Calculated properties

When Ni2Cu2Sn3 [Amm2] is calculated with DFT-r2SCAN, the lowest ω_opt(Γ) (< 0 if imaginary) is 51.28 1/cm.